Simulation summary

We ran DFT-LDA on ordered Sn0.9Si0.1 in R3m, #160 and found that its lowest Γ-point phonon frequency excluding acoustic modes (imaginary reported as negative) is 29.32 1/cm. We ran HSE06 hybrid DFT on Cu2LaMg in Fm-3m, #225 (biaxial ε_∥ = +2.4%, (111) plane) and found that its lowest Γ-point phonon frequency excluding acoustic modes (imaginary reported as negative) is 54.05 1/cm. We ran CHGNet 0.3.0 (machine-learned potential) on NbPt3 in Pm-3m, #221 and found that its lowest Γ-point phonon frequency excluding acoustic modes (imaginary reported as negative) is 26.40 1/cm. We ran GGA-PBEsol on Rb2HfBr4I2 in C2/m and found that its lowest Γ-point phonon frequency excluding acoustic modes (imaginary reported as negative) is 18.74 1/cm, its average high-frequency dielectric constant is 3.748 and its long-wavelength index of refraction (isotropic average) is 1.936. When FeSi-type ruthenium monosilicide in P213, #198 (+0.5% uniaxial strain parallel to [110]) is calculated with GGA-PBEsol, the lowest Γ-point phonon frequency excluding acoustic modes (imaginary reported as negative) is 163.1 1/cm. We ran PET-MAD-S 1.6 (machine-learned potential) on Cu2S2SiTe2Zn in C2, #5 ((001) in-plane biaxial strain of +1.5%, no out-of-plane cell relaxation) and found that its lowest Γ-point phonon frequency excluding acoustic modes (imaginary reported as negative) is 72.33 1/cm. When B2CNiRhY in I-4m2, #119 is calculated with SevenNet-l3i5 (machine-learned potential), the lowest Γ-point phonon frequency excluding acoustic modes (imaginary reported as negative) is 101.6 1/cm. When Cd3S2Se in P31m is calculated with r2SCAN meta-GGA, the lowest Γ-point phonon frequency excluding acoustic modes (imaginary reported as negative) is 39.11 1/cm, the mean κ_lat (T = 300 K) is 8.173 W/mK, the basal-plane (⊥ c) lattice thermal conductivity at T = 300 K is 7.936 W/mK, the κ_ph ∥ c at 300 K is 8.646 W/mK and the isotropic average of the lattice thermal conductivity tensor at 300 K in the absence of isotopic disorder is 8.382 W/mK. When cesium hydrogen sulfide in P21/m, #11 (in the CsHSe lattice) is calculated with r2SCAN meta-GGA, the lowest Γ-point phonon frequency excluding acoustic modes (imaginary reported as negative) is 28.82 1/cm, the average high-frequency dielectric constant is 2.550 and the long-wavelength index of refraction (isotropic average) is 1.597. We ran GGA-PBEsol on orthorhombic palladium monosilicide (-2.4% uniaxial strain parallel to [001]) and found that its lowest Γ-point phonon frequency excluding acoustic modes (imaginary reported as negative) is 91.63 1/cm. When Ga5Sc3N8 in P3m1 (on the lattice of Ga5Al3N8) is calculated with GGA-PBEsol, the lowest Γ-point phonon frequency excluding acoustic modes (imaginary reported as negative) is 26.43 1/cm, the average high-frequency dielectric constant is 6.174, the long-wavelength index of refraction (isotropic average) is 2.485 and the optical anisotropy Δn (n_e − n_o) is -0.002. When AgAlCd2Te4 in I-42m, #121 (biaxial ε_∥ = +3%, (001) plane) is calculated with DFT-LDA, the lowest Γ-point phonon frequency excluding acoustic modes (imaginary reported as negative) is 34.99 1/cm. When AgPd2W in P4/mmm, #123 is calculated with HSE06 hybrid DFT, the lowest Γ-point phonon frequency excluding acoustic modes (imaginary reported as negative) is 89.03 1/cm. When CrO4Sn in P213, #198 is calculated with GGA-PBEsol, the lowest Γ-point phonon frequency excluding acoustic modes (imaginary reported as negative) is 51.56 1/cm. We ran GGA-PBEsol on Nb3Si4Ti3 in Amm2, #38 and found that its lowest Γ-point phonon frequency excluding acoustic modes (imaginary reported as negative) is 119.3 1/cm, its electron-phonon coupling constant λ is 0.279 and its electron mean free path λ (300 K) is 9.144 nm. When ordered InAs0.8Sb0.2 in I-4m2, #119 (+2.4% uniaxial strain parallel to [001]) is calculated with r2SCAN meta-GGA, the lowest Γ-point phonon frequency excluding acoustic modes (imaginary reported as negative) is 37.77 1/cm. When TaPt5 in C2/m (+3% biaxial strain in the (001) plane) is calculated with r2SCAN meta-GGA, the lowest Γ-point phonon frequency excluding acoustic modes (imaginary reported as negative) is 82.80 1/cm. When cadmium(II) sulfide in R3m, #160 is calculated with r2SCAN meta-GGA, the lowest Γ-point phonon frequency excluding acoustic modes (imaginary reported as negative) is 29.58 1/cm, the mean κ_lat (T = 300 K) is 11.88 W/mK, the basal-plane (⊥ c) lattice thermal conductivity at T = 300 K is 12.23 W/mK and the isotropic average of the lattice thermal conductivity tensor at 300 K in the absence of isotopic disorder is 12.42 W/mK. Measurements on CdS (P63mc) find a thermal conductivity of 0.2 W/(cm K) (300 K). Measurements on CdS (greenockite, P63mc) find a thermal conductivity of 14 W/(m K) (in the basal plane). We ran SevenNet-l3i5 (machine-learned potential) on CuFe2Pd3 in P4/mmm, #123 and found that its lowest Γ-point phonon frequency excluding acoustic modes (imaginary reported as negative) is 63.26 1/cm. When Al6GaSb7 in I-4m2, #119 is calculated with GGA-PBEsol, the lowest Γ-point phonon frequency excluding acoustic modes (imaginary reported as negative) is 37.99 1/cm. We ran r2SCAN meta-GGA on Fr3ScF6 in I4/m and found that its lowest Γ-point phonon frequency excluding acoustic modes (imaginary reported as negative) is 22.04 1/cm, its average high-frequency dielectric constant is 2.367, its long-wavelength index of refraction (isotropic average) is 1.538 and its optical anisotropy Δn (n_e − n_o) is 0.008. We ran MACE-MPA-0 (machine-learned potential) on CrB-type tantalum monoboride and found that its lowest Γ-point phonon frequency excluding acoustic modes (imaginary reported as negative) is 162.0 1/cm. When ordered CdS0.8Te0.2 in I-4, #82 is calculated with r2SCAN meta-GGA, the lowest Γ-point phonon frequency excluding acoustic modes (imaginary reported as negative) is 49.60 1/cm, the mean κ_lat (T = 300 K) is 5.570 W/mK, the basal-plane (⊥ c) lattice thermal conductivity at T = 300 K is 5.877 W/mK, the κ_ph ∥ c at 300 K is 4.956 W/mK and the isotropic average of the lattice thermal conductivity tensor at 300 K in the absence of isotopic disorder is 5.682 W/mK. When PtS3TeW in P3m1, #156 is calculated with rVV10, the lowest Γ-point phonon frequency excluding acoustic modes (imaginary reported as negative) is 23.22 1/cm.